DFT results

We ran r2SCAN+U on Li₄Co₃Fe(PO₄)₄ (Pm) (remark: without scattering by spins) and found that its lattice thermal conductivity along the a axis at 300 K from the Boltzmann transport equation with r2SCAN+U is 2.99 W m-1 K-1, its lattice thermal conductivity along the b axis at 300 K (BTE, r2SCAN+U) is 3.46 W m-1 K-1, its r²SCAN+U Boltzmann transport lattice thermal conductivity κ_lat along [001] at 300 K is 2.39 W m-1 K-1, its lattice thermal conductivity along the most conductive direction at 300 K (BTE, r2SCAN+U) is 3.46 W m-1 K-1 and its r2SCAN+U BTE mean phonon thermal conductivity at 300 K neglecting phonon-isotope scattering is 2.96 W m-1 K-1. When AuVO₄ (P-1) is calculated with r2SCAN+U, the lattice thermal conductivity along the a axis at 300 K from the Boltzmann transport equation with r2SCAN+U is 8.13 W m-1 K-1, the lattice thermal conductivity along the b axis at 300 K (BTE, r2SCAN+U) is 9.76 W m-1 K-1, the r²SCAN+U Boltzmann transport lattice thermal conductivity κ_lat along [001] at 300 K is 8.65 W m-1 K-1, the lattice thermal conductivity along the most conductive direction at 300 K (BTE, r2SCAN+U) is 13.09 W m-1 K-1, the thermal-conductivity-weighted median phonon mean free path Λ_50 at 300 K (Boltzmann transport, r2SCAN with Hubbard U) is 64.1 nm and the r2SCAN+U BTE mean phonon thermal conductivity at 300 K neglecting phonon-isotope scattering is 9.70 W m-1 K-1. When Co₃(P₂O₇)₂ (P2₁/c) is calculated with r2SCAN+U (remark: without scattering by spins), the lattice thermal conductivity along the a axis at 300 K from the Boltzmann transport equation with r2SCAN+U is 2.31 W m-1 K-1, the lattice thermal conductivity along the b axis at 300 K (BTE, r2SCAN+U) is 1.34 W m-1 K-1, the r²SCAN+U Boltzmann transport lattice thermal conductivity κ_lat along [001] at 300 K is 2.36 W m-1 K-1, the lattice thermal conductivity along the most conductive direction at 300 K (BTE, r2SCAN+U) is 2.45 W m-1 K-1 and the r2SCAN+U BTE mean phonon thermal conductivity at 300 K neglecting phonon-isotope scattering is 2.02 W m-1 K-1. When Fe₁₃O₁₅ (P-1) is calculated with r2SCAN+U (remark: without scattering by spins), the lattice thermal conductivity along the a axis at 300 K from the Boltzmann transport equation with r2SCAN+U is 4.05 W m-1 K-1, the lattice thermal conductivity along the b axis at 300 K (BTE, r2SCAN+U) is 3.51 W m-1 K-1, the r²SCAN+U Boltzmann transport lattice thermal conductivity κ_lat along [001] at 300 K is 3.56 W m-1 K-1, the lattice thermal conductivity along the most conductive direction at 300 K (BTE, r2SCAN+U) is 4.16 W m-1 K-1 and the r2SCAN+U BTE mean phonon thermal conductivity at 300 K neglecting phonon-isotope scattering is 3.69 W m-1 K-1. When hexagonal Li₂O₂ (P6₃/mmc) is calculated with r2SCAN+U+rVV10, the lattice thermal conductivity along the a axis at 300 K from the Boltzmann transport equation with r2SCAN+U is 8.40 W m-1 K-1, the lattice thermal conductivity along the b axis at 300 K (BTE, r2SCAN+U) is 8.40 W m-1 K-1, the r²SCAN+U Boltzmann transport lattice thermal conductivity κ_lat along [001] at 300 K is 6.24 W m-1 K-1, the relative weight of four-phonon processes in the scattering of heat-conducting phonons at 300 K (r2SCAN+U Boltzmann transport) is 16.5 %, the thermal-conductivity-weighted median phonon mean free path Λ_50 at 300 K (Boltzmann transport, r2SCAN with Hubbard U) is 7.4 nm and the r2SCAN+U BTE mean phonon thermal conductivity at 300 K neglecting phonon-isotope scattering is 7.78 W m-1 K-1. When CoPtAsO₆ (P-31c) is calculated with r2SCAN+U (remark: without scattering by electrons or spins; metallic, and in good metals electrons carry most of the heat; the lattice part leaves out scattering by electrons, so may be too high), the lattice thermal conductivity along the a axis at 300 K from the Boltzmann transport equation with r2SCAN+U is 16.70 W m-1 K-1, the lattice thermal conductivity along the b axis at 300 K (BTE, r2SCAN+U) is 16.70 W m-1 K-1, the r²SCAN+U Boltzmann transport lattice thermal conductivity κ_lat along [001] at 300 K is 8.48 W m-1 K-1, the lattice thermal conductivity along the most conductive direction at 300 K (BTE, r2SCAN+U) is 16.70 W m-1 K-1 and the r2SCAN+U BTE mean phonon thermal conductivity at 300 K neglecting phonon-isotope scattering is 14.00 W m-1 K-1. When Sr₄Cu₂O₇ (P2₁/c) is calculated with r2SCAN+U, the lattice thermal conductivity along the a axis at 300 K from the Boltzmann transport equation with r2SCAN+U is 4.34 W m-1 K-1, the lattice thermal conductivity along the b axis at 300 K (BTE, r2SCAN+U) is 3.31 W m-1 K-1, the r²SCAN+U Boltzmann transport lattice thermal conductivity κ_lat along [001] at 300 K is 3.57 W m-1 K-1, the lattice thermal conductivity along the most conductive direction at 300 K (BTE, r2SCAN+U) is 4.43 W m-1 K-1, the thermal-conductivity-weighted median phonon mean free path Λ_50 at 300 K (Boltzmann transport, r2SCAN with Hubbard U) is 34.6 nm and the r2SCAN+U BTE mean phonon thermal conductivity at 300 K neglecting phonon-isotope scattering is 3.78 W m-1 K-1. When Y2CrSbO7 (Imma) is calculated with r2SCAN+U (remark: without scattering by spins), the lattice thermal conductivity along the a axis at 300 K from the Boltzmann transport equation with r2SCAN+U is 3.47 W m-1 K-1, the lattice thermal conductivity along the b axis at 300 K (BTE, r2SCAN+U) is 4.27 W m-1 K-1, the r²SCAN+U Boltzmann transport lattice thermal conductivity κ_lat along [001] at 300 K is 3.24 W m-1 K-1, the lattice thermal conductivity along the most conductive direction at 300 K (BTE, r2SCAN+U) is 4.27 W m-1 K-1 and the r2SCAN+U BTE mean phonon thermal conductivity at 300 K neglecting phonon-isotope scattering is 3.66 W m-1 K-1. We ran r2SCAN+U on Li₅VSi₂O₈ (C2) (remark: without scattering by spins) and found that its lattice thermal conductivity along the a axis at 300 K from the Boltzmann transport equation with r2SCAN+U is 5.08 W m-1 K-1, its lattice thermal conductivity along the b axis at 300 K (BTE, r2SCAN+U) is 4.95 W m-1 K-1, its r²SCAN+U Boltzmann transport lattice thermal conductivity κ_lat along [001] at 300 K is 5.78 W m-1 K-1, its lattice thermal conductivity along the most conductive direction at 300 K (BTE, r2SCAN+U) is 5.80 W m-1 K-1 and its r2SCAN+U BTE mean phonon thermal conductivity at 300 K neglecting phonon-isotope scattering is 5.30 W m-1 K-1. We ran r2SCAN+U on MgV₂O₄ (I4₁/a) (remark: without scattering by spins) and found that its lattice thermal conductivity along the a axis at 300 K from the Boltzmann transport equation with r2SCAN+U is 34.83 W m-1 K-1, its lattice thermal conductivity along the b axis at 300 K (BTE, r2SCAN+U) is 34.83 W m-1 K-1, its r²SCAN+U Boltzmann transport lattice thermal conductivity κ_lat along [001] at 300 K is 36.27 W m-1 K-1, its lattice thermal conductivity along the most conductive direction at 300 K (BTE, r2SCAN+U) is 36.27 W m-1 K-1 and its r2SCAN+U BTE mean phonon thermal conductivity at 300 K neglecting phonon-isotope scattering is 35.54 W m-1 K-1. We ran r2SCAN+U on NiGeO₂ (P1) (remark: without scattering by spins) and found that its lattice thermal conductivity along the a axis at 300 K from the Boltzmann transport equation with r2SCAN+U is 2.27 W m-1 K-1, its lattice thermal conductivity along the b axis at 300 K (BTE, r2SCAN+U) is 3.22 W m-1 K-1, its r²SCAN+U Boltzmann transport lattice thermal conductivity κ_lat along [001] at 300 K is 2.92 W m-1 K-1, its lattice thermal conductivity along the most conductive direction at 300 K (BTE, r2SCAN+U) is 3.78 W m-1 K-1 and its r2SCAN+U BTE mean phonon thermal conductivity at 300 K neglecting phonon-isotope scattering is 2.75 W m-1 K-1. We ran r2SCAN+U on Ca₂Mn₃O₈ (C2/m) (remark: without scattering by spins) and found that its lattice thermal conductivity along the a axis at 300 K from the Boltzmann transport equation with r2SCAN+U is 13.18 W m-1 K-1, its lattice thermal conductivity along the b axis at 300 K (BTE, r2SCAN+U) is 18.70 W m-1 K-1, its r²SCAN+U Boltzmann transport lattice thermal conductivity κ_lat along [001] at 300 K is 21.16 W m-1 K-1, its lattice thermal conductivity along the most conductive direction at 300 K (BTE, r2SCAN+U) is 21.19 W m-1 K-1 and its r2SCAN+U BTE mean phonon thermal conductivity at 300 K neglecting phonon-isotope scattering is 17.59 W m-1 K-1. When Cu₂WO₅ (C2/m) is calculated with r2SCAN+U (remark: without scattering by spins), the lattice thermal conductivity along the a axis at 300 K from the Boltzmann transport equation with r2SCAN+U is 1.93 W m-1 K-1, the lattice thermal conductivity along the b axis at 300 K (BTE, r2SCAN+U) is 1.24 W m-1 K-1, the r²SCAN+U Boltzmann transport lattice thermal conductivity κ_lat along [001] at 300 K is 1.24 W m-1 K-1, the lattice thermal conductivity along the most conductive direction at 300 K (BTE, r2SCAN+U) is 2.83 W m-1 K-1 and the r2SCAN+U BTE mean phonon thermal conductivity at 300 K neglecting phonon-isotope scattering is 1.73 W m-1 K-1. We ran r2SCAN+U on RbMnIO₆ (P312) (remark: without scattering by spins) and found that its lattice thermal conductivity along the a axis at 300 K from the Boltzmann transport equation with r2SCAN+U is 9.31 W m-1 K-1, its lattice thermal conductivity along the b axis at 300 K (BTE, r2SCAN+U) is 9.31 W m-1 K-1, its r²SCAN+U Boltzmann transport lattice thermal conductivity κ_lat along [001] at 300 K is 1.34 W m-1 K-1, its lattice thermal conductivity along the most conductive direction at 300 K (BTE, r2SCAN+U) is 9.31 W m-1 K-1 and its r2SCAN+U BTE mean phonon thermal conductivity at 300 K neglecting phonon-isotope scattering is 6.68 W m-1 K-1. When delafossite CuGaO₂ is calculated with r2SCAN+U, the lattice thermal conductivity along the a axis at 300 K from the Boltzmann transport equation with r2SCAN+U is 23.49 W m-1 K-1, the lattice thermal conductivity along the b axis at 300 K (BTE, r2SCAN+U) is 23.49 W m-1 K-1, the r²SCAN+U Boltzmann transport lattice thermal conductivity κ_lat along [001] at 300 K is 40.36 W m-1 K-1, the lattice thermal conductivity along the most conductive direction at 300 K (BTE, r2SCAN+U) is 40.36 W m-1 K-1, the thermal-conductivity-weighted median phonon mean free path Λ_50 at 300 K (Boltzmann transport, r2SCAN with Hubbard U) is 117.6 nm and the r2SCAN+U BTE mean phonon thermal conductivity at 300 K neglecting phonon-isotope scattering is 29.60 W m-1 K-1. When AgCoF₅ (C2/c) is calculated with r2SCAN+U (remark: without scattering by spins), the lattice thermal conductivity along the a axis at 300 K from the Boltzmann transport equation with r2SCAN+U is 2.28 W m-1 K-1, the lattice thermal conductivity along the b axis at 300 K (BTE, r2SCAN+U) is 2.19 W m-1 K-1, the r²SCAN+U Boltzmann transport lattice thermal conductivity κ_lat along [001] at 300 K is 2.20 W m-1 K-1, the lattice thermal conductivity along the most conductive direction at 300 K (BTE, r2SCAN+U) is 2.61 W m-1 K-1 and the r2SCAN+U BTE mean phonon thermal conductivity at 300 K neglecting phonon-isotope scattering is 2.04 W m-1 K-1.